DFT results

4H-SiC [#186], C vacancy (V_C), 4H polytype, charge +1, spin 1/2, on the quasi-cubic site of C, about Cs symmetry, nucleus: Si with 3 C at 1.86 to 1.90 Å, 3.24 Å from the atom with the most spin, mean of 2 alike by HSE06 hybrid DFT (remark: the isotropic part lacks core polarization) → isotropic hyperfine constant a(²⁹Si) -119 MHz, anisotropic ²⁹Si hyperfine constant b (A∥ = a + 2b) -15.8 MHz
alpha-quartz SiO2 [P3221], Ir on Si's site, charge -3, spin 1, about C1 symmetry, nucleus: Si with 3 O at 1.66 to 1.68 Å and 1 Ir at 2.23 Å, 2.23 Å from the atom with the most spin by r²SCAN on HSE06 geometries (remark: the ground state is unsure; the isotropic part lacks core polarization) → isotropic hyperfine constant a(²⁹Si) 23.6 MHz, anisotropic ²⁹Si hyperfine constant b (A∥ = a + 2b) -1.01 MHz
β-Si3N4 [P63/m], C on Si's site next to O on N's site, charge 0, spin 1/2, on the N site with 3 Si at a mean 1.73 Å, about Cs symmetry, nucleus: Si with 4 N at 1.73 to 1.78 Å, 2.9 Å from the atom with the most spin, mean of 2 alike by HSE06 hybrid DFT (remark: the isotropic part lacks core polarization) → isotropic hyperfine constant a(²⁹Si) -43.5 MHz, anisotropic ²⁹Si hyperfine constant b (A∥ = a + 2b) -3.12 MHz
Si, complex formed by a substitutional Zn atom and a substitutional Ge atom (Zn_Si–Ge_Si), charge 0, spin 1, about Cs symmetry, nucleus: Si with 4 Si at 2.36 Å, 3.83 Å from the atom with the most spin, mean of 2 alike by PBEsol on HSE06 geometries (remark: the ground state is unsure; the isotropic part lacks core polarization) → isotropic hyperfine constant a(²⁹Si) -5.25 MHz, anisotropic ²⁹Si hyperfine constant b (A∥ = a + 2b) -1.99 MHz
zinc blende SiGe, complex formed by O at an interstitial site and H at an interstitial site (Oᵢ–Hᵢ), an ordered alloy, charge 0, spin 1/2, about Cs symmetry, nucleus: Si with 4 Ge at 2.40 Å, 6.0 Å from the atom with the most spin, mean of 2 alike by PBEsol on HSE06 geometries (remark: this charge is never the stable one; the isotropic part lacks core polarization) → isotropic hyperfine constant a(²⁹Si) -13.7 MHz, anisotropic ²⁹Si hyperfine constant b (A∥ = a + 2b) -2.06 MHz